Formula, Space group, Theory, Result
NdNi2P2, I4/mmm, r2SCAN, elastic constant C11 272 GPa; elastic constant C12 73.4 GPa; elastic constant C13 93.5 GPa; elastic constant C33 193 GPa; elastic constant C44 111 GPa; elastic constant C66 70.3 GPa
ScZrAu2, Pm, r2SCAN, Sc 3d PDOS at E_F (states/eV/Sc atom) 0.69; Zr 4d PDOS at E_F (states/eV/Zr atom) 0.96; Au 5d PDOS at E_F (states/eV/Au atom) 0.073
CsLa(SeO4)2, P-3, r2SCAN, formation energy relative to the convex hull 45 meV per atom; cohesive energy 4.38 eV per atom; crystallographic density D_x 3.75 g/cm3
Cs2LiAlSb2, Ibam, r2SCAN+rVV10 shifted to the HSE06 gap, long-wavelength refractive index 2.73; ε_inf 7.45; refractive index at 589 nm 3.36; Δn(λ → ∞) 0.217; Δn at 589 nm 0.517; direct-transition absorption onset at α = 1 × 10⁴ cm⁻¹ 1.99 eV
CaMg2AgIn4, R-3m, r2SCAN, Ca 3d PDOS at E_F (states/eV/Ca atom) 0.40; Ag 4d PDOS at E_F (states/eV/Ag atom) 0.071; In 5s PDOS at E_F (states/eV/In atom) 0.14; In 5p PDOS at E_F (states/eV/In atom) 0.48
YHfB4, P6/mmm, r2SCAN, product of resistivity and electron mean free path along the least favourable axis 15.0 ×10⁻¹⁶ Ω m²
La2Pt2SbP, P3m1, r2SCAN, calculated band gap including spin-orbit coupling 0.00 eV
6H-BaCrO3, P6_3/mmc, r2SCAN+U, Ba 5d PDOS at E_F (states/eV/Ba atom) 0.032; Cr 3d PDOS at E_F (states/eV/Cr atom) 0.47; O 2p PDOS at E_F (states/eV/O atom) 0.14
Rb2LiCoBr6, P-3m1, r2SCAN+U+rVV10, closest Co–Br contact distance 2.54 Å; closest Li–Br contact distance 2.66 Å; closest Rb–Br contact distance 3.64 Å
CuH10As4O16, P-1, r2SCAN+rVV10, mean atomic volume 9.9 Å³ per atom
(NH3OH)Cl, P2_1/c, r2SCAN+rVV10, conduction-band effective mass 0.74 m₀
C7H5Cl2O2Re, P2_1/m, r2SCAN+rVV10, bulk modulus B_0 12 GPa
ZrGe3, Cmcm, r2SCAN, elastic constant C44 71.3 GPa; elastic constant C55 91.1 GPa; elastic constant C66 71.4 GPa
K2CaMnBr6, R-3, r2SCAN+U+rVV10, electron effective mass in the ab plane 5.5 m₀
K4V2O3(SO4)4, P-1, HSE06, calculated band gap 3.44 eV
C4H7CuNO5, P2_1/c, r2SCAN+rVV10, μ_0M_s 0.072 T